DFT results

Calculations on the reaction Ge-H* + Hf(NEtMe)4 → Ge-NEtMe* + HfH(NEtMe)3 (ligand's swap with surface hydrogen) on Ge(100)-(2×1), with one H on each dimer atom (1.28 nm² cell) with r2SCAN+rVV10 (remark: not checked against measurements) yield an adsorption energy before reaction, E(adsorbed) − E(separated) of -0.86 eV, an energy change on going from the separated reactants to the separated products of 0.78 eV, a pre-desorption reaction energy, from separated reactants to adsorbed products of -0.15 eV and a desorption energy E_des (gaseous product) of 0.93 eV.

Calculations on a substitutional rhenium atom (Re(C)) in diamond (C) (charge +1, spin 1, about Td symmetry, nucleus: C with 4 C at 1.51 to 1.56 Å, 2.59 Å from the atom with the most spin, mean of 12 alike) with r2SCAN on HSE06 geometries yield an integrated spin magnetization in the atom's Voronoi volume of 0.031 electrons.